compound & case & method & remark & result \\
\hline
polar orthorhombic Hf$_{0.5}$Zr$_{0.5}$O$_{2}$ with Ce substituting for 6.25% of the cations & (111) film, equibiaxial strain -3%, one SQS realization, cell contents Hf$_{15}$Zr$_{15}$Ce$_{2}$O$_{64}$ & r²SCAN & not checked against measurements & mean strain-clamped static permittivity, electronic plus ionic 23.9; ε$_{⊥}$ (static, normal to the film plane, fixed strain) 26.0; average high-frequency dielectric constant ε$_{∞}$ 5.02; static dielectric constant along the long a axis at fixed strain 20.2; static relative permittivity ε$_{r}$ along the b axis at constant strain 24.8; clamped static relative permittivity along the polar axis c 26.8 \\
cleavage of hydrogen from surface-bound CH$_{2}$CHCHCH$_{2}$, with CH$_{2}$CHCHCH and H both staying adsorbed, on tetragonal MoSi$_{2}$(112) terminated by silicon & - & RPBE//rev-vdW-DF2 & - & transition-state energy relative to the adsorbed reactant 1.78 eV; transition-state energy relative to the gas-phase reactant 0.34 eV \\